Simulation summary

formula	space group	functional	result
triclinic YIF8	P-1	r2SCAN+rVV10	density 4.32 g/cm³; energy above competing phases 27 meV/atom; cohesive energy 4.12 eV/atom
orthorhombic LiMg2BiTe	I2_12_12_1	r2SCAN+rVV10	energy of formation -0.7 eV/atom